First-principles data

formula; symmetry; method; formation energy [eV/atom]
CaB2S4; I-4, No. 82; DFT (r2SCAN); -1.00